Compound, Space group, System, Method, Remark, Lowest optical phonon at the zone centre (negative if imaginary) [cm⁻¹]
Al₂AgCu, P6̄m2, -, PET-OMat-S (machine-learned potential), -, 75.49
GeAs₂STe₃, R3m, -, DFT-LDA, -, 34.86
GaAl₂PAs₂, I4̄m2, under biaxial strain of +2% in the (001) plane, GFN1-xTB (tight binding), -, 66.32
AlGaSb₂, P4̄m2, -, r²SCAN+D4, -, 72.95
LiNa₂SbI₆, P4/m, -, SevenNet-l3i5+D3(BJ) (machine-learned potential), -, -64.64
PtS₂, P3̄m1, under biaxial strain of +1.6% in the (0001) plane, PET-MAD-S 1.6+D3(BJ) (machine-learned potential), doubtful: it relaxed to a cell whose proportions differ from the given one's by over 8%, 300.9
CoNiSnSi, P4mm, -, PET-OMat-S (machine-learned potential), -, 113.0
LaCd₂, P6/mmm, -, r2SCAN meta-GGA, -, 74.07